compound  space group  theory  remark  result
tetragonal CsInF2Cl2  P4/mmm  PBEsol  -  stiffness matrix element C13 21.29 GPa; stiffness matrix element C33 51.59 GPa; stiffness matrix element C44 14.52 GPa; median optical excitation energy 9.828 eV; isotropic Poisson ratio (VRH) 0.282; longitudinal sound velocity vl (polycrystalline) 4.100 km s⁻¹
Ca3SbIBr2  P4/mmm  PBEsol  -  stiffness matrix element C13 10.13 GPa; stiffness matrix element C33 81.04 GPa; stiffness matrix element C44 14.15 GPa; isotropic Poisson ratio (VRH) 0.243; longitudinal sound velocity vl (polycrystalline) 3.905 km s⁻¹; polycrystalline transverse sound velocity 2.276 km s⁻¹
rhombohedral Cs2K2BeBi2  R-3m  PBEsol  -  stiffness matrix element C13 6.12 GPa; stiffness matrix element C33 29.67 GPa; stiffness matrix element C44 1.06 GPa; isotropic Poisson ratio (VRH) 0.390
trigonal CuIr2  P-3m1  HSE06  -  stiffness matrix element C13 144.4 GPa; stiffness matrix element C33 448.9 GPa; stiffness matrix element C44 93.72 GPa; isotropic Poisson ratio (VRH) 0.287; longitudinal sound velocity vl (polycrystalline) 5.052 km s⁻¹; polycrystalline transverse sound velocity 2.762 km s⁻¹
tetragonal calcium selenogallate (CaGa2Se4)  I422  PBEsol  -  stiffness matrix element C13 19.06 GPa; stiffness matrix element C33 107.5 GPa; stiffness matrix element C44 23.57 GPa; isotropic Poisson ratio (VRH) 0.259; longitudinal sound velocity vl (polycrystalline) 3.694 km s⁻¹; polycrystalline transverse sound velocity 2.106 km s⁻¹
rhombohedral Sr2CuGe  R3m  PBEsol  -  stiffness matrix element C13 8.61 GPa; stiffness matrix element C33 35.84 GPa; stiffness matrix element C44 4.00 GPa; Drude ħω_p (rms average over x, y and z) 2.721 eV; intraband plasma energy for polarisation parallel to the basal plane 3.288 eV; mean ρ0 × λ over crystal directions 24.13 10⁻¹⁶ Ω m²
tetragonal BaMnSb  P4/nmm  HSE06  not the ground state  stiffness matrix element C13 27.34 GPa; stiffness matrix element C33 40.09 GPa; stiffness matrix element C44 17.85 GPa; maximum atom-resolved spin moment 4.437 Bohr magnetons; isotropic Poisson ratio (VRH) 0.272; longitudinal sound velocity vl (polycrystalline) 3.299 km s⁻¹
TiReSSe3  P3m1  rVV10  -  stiffness matrix element C13 20.98 GPa; stiffness matrix element C33 49.34 GPa; stiffness matrix element C44 16.62 GPa; maximum atom-resolved spin moment 0.621 Bohr magnetons; isotropic Poisson ratio (VRH) 0.359
KTlS  P3m1  PBEsol+D3(BJ)  -  stiffness matrix element C13 18.99 GPa; stiffness matrix element C33 35.33 GPa; stiffness matrix element C44 14.55 GPa; isotropic Poisson ratio (VRH) 0.308; longitudinal sound velocity vl (polycrystalline) 2.704 km s⁻¹; polycrystalline transverse sound velocity 1.423 km s⁻¹
trigonal ordered In0.25Al0.75As0.75Sb0.25  P3m1  PBEsol  -  stiffness matrix element C13 32.47 GPa; stiffness matrix element C33 127.3 GPa; stiffness matrix element C44 25.34 GPa; isotropic Poisson ratio (VRH) 0.283; Vickers hardness (empirical model) 4.750 GPa; longitudinal sound velocity vl (polycrystalline) 4.866 km s⁻¹
rhombohedral Ca2CuZn  R3m  r2SCAN+D3(BJ)  -  stiffness matrix element C13 18.60 GPa; stiffness matrix element C33 33.00 GPa; stiffness matrix element C44 10.86 GPa; isotropic Poisson ratio (VRH) 0.342
As2CuO4  P4/ncc  PBEsol  not the ground state  stiffness matrix element C13 19.24 GPa; stiffness matrix element C33 167.8 GPa; stiffness matrix element C44 10.20 GPa; maximum atom-resolved spin moment 0.529 Bohr magnetons; isotropic Poisson ratio (VRH) 0.332
BaSrSe2O6  R-3  HSE06  -  stiffness matrix element C13 37.26 GPa; stiffness matrix element C33 40.80 GPa; stiffness matrix element C44 19.79 GPa; isotropic Poisson ratio (VRH) 0.318; longitudinal sound velocity vl (polycrystalline) 4.044 km s⁻¹; polycrystalline transverse sound velocity 2.091 km s⁻¹
trigonal Sr3OS2  P-3m1  LDA  -  stiffness matrix element C13 44.24 GPa; stiffness matrix element C33 114.2 GPa; stiffness matrix element C44 53.73 GPa; isotropic Poisson ratio (VRH) 0.253; longitudinal sound velocity vl (polycrystalline) 5.306 km s⁻¹; polycrystalline transverse sound velocity 3.051 km s⁻¹
Zr2CO  R-3m  PBEsol  -  stiffness matrix element C13 144.0 GPa; stiffness matrix element C33 328.5 GPa; stiffness matrix element C44 137.4 GPa; isotropic Poisson ratio (VRH) 0.262; longitudinal sound velocity vl (polycrystalline) 7.329 km s⁻¹; polycrystalline transverse sound velocity 4.163 km s⁻¹
BaCdCO3F2  P63/m  PBEsol  -  stiffness matrix element C13 29.88 GPa; stiffness matrix element C33 77.39 GPa; stiffness matrix element C44 24.01 GPa; isotropic Poisson ratio (VRH) 0.311; longitudinal sound velocity vl (polycrystalline) 4.234 km s⁻¹; polycrystalline transverse sound velocity 2.218 km s⁻¹
rhombohedral ordered Ba0.5Sr0.5SO4  R-3  HISS+SOC  -  stiffness matrix element C13 35.13 GPa; stiffness matrix element C33 55.09 GPa; stiffness matrix element C44 34.70 GPa; isotropic Poisson ratio (VRH) 0.292; longitudinal sound velocity vl (polycrystalline) 4.426 km s⁻¹; polycrystalline transverse sound velocity 2.397 km s⁻¹
AlNbO4  I-4m2  PBEsol  -  stiffness matrix element C13 129.2 GPa; stiffness matrix element C33 222.7 GPa; stiffness matrix element C44 51.02 GPa; isotropic Poisson ratio (VRH) 0.339; longitudinal sound velocity vl (polycrystalline) 7.836 km s⁻¹; polycrystalline transverse sound velocity 3.865 km s⁻¹
trigonal Cd2ZnSe2Te  P3m1  PBEsol  -  stiffness matrix element C13 34.74 GPa; stiffness matrix element C33 87.66 GPa; stiffness matrix element C44 15.36 GPa; isotropic Poisson ratio (VRH) 0.344; longitudinal sound velocity vl (polycrystalline) 3.664 km s⁻¹; polycrystalline transverse sound velocity 1.788 km s⁻¹
rhombohedral CaCu3  R-3m  PBEsol  -  stiffness matrix element C13 24.57 GPa; stiffness matrix element C33 85.46 GPa; stiffness matrix element C44 16.48 GPa; Drude ħω_p (rms average over x, y and z) 6.133 eV; intraband plasma energy for polarisation parallel to the basal plane 6.891 eV; Drude ħω_p (c-axis component) 4.228 eV
Na2AuH5  I4mm  PBEsol  -  stiffness matrix element C13 13.34 GPa; stiffness matrix element C33 34.44 GPa; stiffness matrix element C44 12.98 GPa; isotropic Poisson ratio (VRH) 0.246; longitudinal sound velocity vl (polycrystalline) 2.990 km s⁻¹; polycrystalline transverse sound velocity 1.736 km s⁻¹
trigonal ordered InP0.875As0.125  P3m1  PBEsol  -  stiffness matrix element C13 35.89 GPa; stiffness matrix element C33 127.2 GPa; stiffness matrix element C44 25.57 GPa; isotropic Poisson ratio (VRH) 0.295; Vickers hardness (empirical model) 4.677 GPa; longitudinal sound velocity vl (polycrystalline) 4.668 km s⁻¹
tetragonal VGeSb  I4mm  PBEsol  -  stiffness matrix element C13 73.31 GPa; stiffness matrix element C33 179.9 GPa; stiffness matrix element C44 85.44 GPa; isotropic Poisson ratio (VRH) 0.222; longitudinal sound velocity vl (polycrystalline) 5.326 km s⁻¹; polycrystalline transverse sound velocity 3.183 km s⁻¹
tetragonal Ta2W  I4/mmm  r2SCAN  -  stiffness matrix element C13 185.1 GPa; stiffness matrix element C33 332.9 GPa; stiffness matrix element C44 52.16 GPa; isotropic Poisson ratio (VRH) 0.381; longitudinal sound velocity vl (polycrystalline) 4.237 km s⁻¹; polycrystalline transverse sound velocity 1.857 km s⁻¹
LaNi2Ga  R-3m  HSE06  -  stiffness matrix element C13 56.45 GPa; stiffness matrix element C33 125.8 GPa; stiffness matrix element C44 21.04 GPa; isotropic Poisson ratio (VRH) 0.335; longitudinal sound velocity vl (polycrystalline) 4.261 km s⁻¹; polycrystalline transverse sound velocity 2.121 km s⁻¹
HfZrCuZn  P4mm  PBEsol  -  stiffness matrix element C13 116.5 GPa; stiffness matrix element C33 146.9 GPa; stiffness matrix element C44 55.40 GPa; Drude ħω_p (rms average over x, y and z) 3.866 eV; intraband plasma energy for polarisation parallel to the basal plane 3.802 eV; Drude ħω_p (c-axis component) 3.991 eV
BaPdAu2  R-3m  PBEsol  -  stiffness matrix element C13 20.80 GPa; stiffness matrix element C33 92.70 GPa; stiffness matrix element C44 10.84 GPa; Drude ħω_p (rms average over x, y and z) 5.194 eV; intraband plasma energy for polarisation parallel to the basal plane 6.031 eV; Drude ħω_p (c-axis component) 2.862 eV
trigonal HgBeZnTe3  P3m1  PBEsol  -  stiffness matrix element C13 31.54 GPa; stiffness matrix element C33 98.90 GPa; stiffness matrix element C44 20.62 GPa; isotropic Poisson ratio (VRH) 0.303; longitudinal sound velocity vl (polycrystalline) 3.471 km s⁻¹; polycrystalline transverse sound velocity 1.844 km s⁻¹
rhombohedral ordered AlAs0.2Sb0.8  R3m  PBEsol  -  stiffness matrix element C13 30.75 GPa; stiffness matrix element C33 109.3 GPa; stiffness matrix element C44 26.77 GPa; isotropic Poisson ratio (VRH) 0.272; Vickers hardness (empirical model) 4.566 GPa; longitudinal sound velocity vl (polycrystalline) 4.822 km s⁻¹
hexagonal BaPdGa  P-6m2  PBEsol  -  stiffness matrix element C13 36.33 GPa; stiffness matrix element C33 52.89 GPa; stiffness matrix element C44 10.97 GPa; Drude ħω_p (rms average over x, y and z) 4.538 eV; intraband plasma energy for polarisation parallel to the basal plane 4.910 eV; Drude ħω_p (c-axis component) 3.683 eV
tetragonal GdSc4  I4/mmm  PBEsol  not the ground state  stiffness matrix element C13 42.36 GPa; stiffness matrix element C33 64.00 GPa; stiffness matrix element C44 33.94 GPa; maximum atom-resolved spin moment 7.149 Bohr magnetons; isotropic Poisson ratio (VRH) 0.296; longitudinal sound velocity vl (polycrystalline) 4.244 km s⁻¹
hexagonal RbAlSi  P-6m2  PBEsol  -  stiffness matrix element C13 4.55 GPa; stiffness matrix element C33 46.10 GPa; stiffness matrix element C44 12.19 GPa; isotropic Poisson ratio (VRH) 0.224; longitudinal sound velocity vl (polycrystalline) 4.925 km s⁻¹; polycrystalline transverse sound velocity 2.938 km s⁻¹